{"formula": "tetragonal TaMo2", "sg": "No. 123", "case": "neutral Mo vacancy (next to 8 Mo), 24-atom supercell, Ta-rich conditions", "xc": "DFT (PBEsol)", "formation energy [eV]": 4.2}
{"formula": "TiTa5C3", "sg": "R3", "case": "neutral Ti vacancy, 36-atom cell, from the pure elements", "xc": "TM", "remark": "doubtful: it includes the strain energy of another functional's geometry", "formation energy [eV]": 5.9}
{"formula": "hexagonal LaRh3Ga2", "sg": "No. 191", "case": "neutral C interstitial, 36-atom cell, μi = μi(pure element)", "xc": "DFT (PBEsol)", "formation energy [eV]": 1.6}
{"formula": "Ti3AlN2 MAX phase", "case": "neutral Al vacancy, 48-atom cell, μi = μi(pure element)", "xc": "HSE06 hybrid DFT", "remark": "doubtful: it includes the strain energy of another functional's geometry", "formation energy [eV]": 3.6}
{"formula": "tetragonal NaPdTl2F6", "sg": "No. 139", "case": "neutral Pd self-interstitial, 30-atom cell, μi = μi(pure element)", "xc": "r2SCAN+SOC", "remark": "doubtful: it includes the strain energy of another functional's geometry", "formation energy [eV]": 1.4}
{"formula": "monoclinic AgSn2InTe4", "sg": "No. 10", "case": "neutral Ag self-interstitial, 32-atom cell, μi = μi(pure element)", "xc": "HSE06 hybrid DFT", "remark": "doubtful: it includes the strain energy of another functional's geometry", "formation energy [eV]": 0.8}
{"formula": "chalcopyrite GaAlAs2", "sg": "No. 122", "case": "neutral Ga-on-Al antisite, 40-atom cell, μi = μi(pure element)", "xc": "r2SCAN meta-GGA", "formation energy [eV]": 0.3}
{"formula": "monoclinic B7P4AsSb2", "sg": "No. 8", "case": "neutral P vacancy (site 2 of 4), 28-atom cell, μi = μi(pure element)", "xc": "PET-OMat-S+D3(BJ) (machine-learned potential)", "remark": "doubtful: the cell, or its vacuum, may be too small for this result", "formation energy [eV]": 5.9}
{"formula": "orthorhombic NbWIr2", "sg": "No. 47", "case": "neutral W vacancy, 32-atom cell, μi = μi(pure element)", "xc": "PET-MAD-S 1.6 (machine-learned potential)", "formation energy [eV]": 2.4}
{"formula": "cubic YIrZn4", "sg": "No. 216", "case": "neutral Ir vacancy, 24-atom cell, μi = μi(pure element)", "xc": "DFT (PBEsol)", "remark": "doubtful", "formation energy [eV]": 2.9}
{"formula": "triclinic Ba2AuN2", "sg": "No. 2", "case": "neutral Ba vacancy, 30-atom cell, μi = μi(pure element)", "xc": "HSE06 hybrid DFT", "remark": "doubtful: it includes the strain energy of another functional's geometry", "formation energy [eV]": 2.6}
{"formula": "trigonal In2BNP2", "sg": "No. 156", "case": "neutral O interstitial, 24-atom cell, μi = μi(pure element)", "xc": "DFT (PBEsol)", "formation energy [eV]": -2.8}
{"formula": "orthorhombic BaUSi2O8", "sg": "No. 63", "case": "neutral H interstitial, 24-atom cell, μi = μi(pure element)", "xc": "HSE06 hybrid DFT", "remark": "doubtful: it includes the strain energy of another functional's geometry", "formation energy [eV]": 2.6}
{"formula": "monoclinic MgV2Cl6", "sg": "No. 12", "case": "neutral Cl vacancy (next to 2 Mg and 1 V), 27-atom cell, μi = μi(pure element)", "xc": "rVV10", "remark": "not the ground state", "formation energy [eV]": 4.4}
{"formula": "Cu4Ga3AlSe8", "sg": "P1", "case": "neutral Se vacancy (site 4 of 8), 32-atom cell, from the pure elements", "xc": "HSE06 hybrid DFT", "remark": "doubtful: it includes the strain energy of another functional's geometry", "formation energy [eV]": 3.0}
{"formula": "rhombohedral SnZrCl6", "sg": "No. 148", "case": "neutral Zr vacancy, 32-atom cell, μi = μi(pure element)", "xc": "r2SCAN meta-GGA", "remark": "doubtful: it includes the strain energy of another functional's geometry", "formation energy [eV]": 8.9}